formula  space group  case  method  γ$_{surf}$ [J m-2]
MgMnSi2O6  C2/c  (110) surface  r2SCAN+U  0.9